When tetragonal Ta2W2Nb [I4mm, no. 107] is calculated with HSE06 hybrid DFT, the D(E) averaged from about 0.2 eV below to about 0.2 eV above E_F is 0.783 states/eV per atom.
When rhombohedral BaSbO3 [R3, no. 146] is calculated with r2SCAN+D4, the mean atomic volume is 17.0 A^3/atom.
When Y6InBiO2 [Fm-3m] (+0.5% uniaxial strain along [110]) is calculated with HSE06 hybrid DFT (remark: without LO-TO splitting), the highest Γ-point phonon frequency is 361 cm⁻¹.
When orthorhombic InAl2N3 [Cmc21, no. 36] is calculated with DFT (PBEsol), the aggregate shear-wave velocity V_S is 4.405 km/s and the θ_D^el is 639.9 K.
We ran r2SCAN+SOC on tetragonal ordered Ga2SnTe0.5S0.5 [I-4, no. 82] and found that its calculated E_g is 0.19 eV.
We ran r2SCAN+SOC on cubic In2AuAg [Fm-3m, no. 225] and found that its calculated E_g is 0.00 eV.
We ran MACE-MPA-0 (machine-learned potential) on rhombohedral Sr4SnTe5 [R-3m, no. 166] and found that its bulk modulus is 36 GPa.
We ran PET-OMat-S (machine-learned potential) on hexagonal Co6ZnGaPb4 [P6/mmm, no. 191] and found that its G_VRH is 15.79 GPa, its VRH Young's modulus is 44.84 GPa, its single-crystal elastic constant C11 is 127.3 GPa, its single-crystal elastic constant C12 is 125.6 GPa, its single-crystal elastic constant C13 is 45.71 GPa and its single-crystal elastic constant C33 is 153.6 GPa.